Computed values

Crystal, System, Theory, Remark, Piezoelectric coefficient e33 [C m⁻²], Piezoelectric coefficient e31 [C m⁻²], Piezoelectric coefficient e32 [C m⁻²], Piezoelectric coefficient e15 [C m⁻²], Piezoelectric coefficient e24 [C m⁻²]
o-ZrO₂ (Pca2_1) anion-doped with S on 1.56% of the anion sublattice, "stress-free, Zr32O63S cell, single domain, axis 1 the long one and 3 along the polarization as counted from fluorite", DFT-LDA, not checked against measurements, -1.80, -1.19, -1.70, -0.20, 0.77
polar orthorhombic (Pca21) HfO2 with Sr on 3.12% of the cation sites and W on 3.12% of the cation sites, "stress-free, one quasi-random Hf30SrWO64 cell, single domain, axis 1 the long one and 3 along the polarization as counted from fluorite", DFT-LDA, not checked against measurements, -1.53, -1.55, -1.38, -0.17, 0.73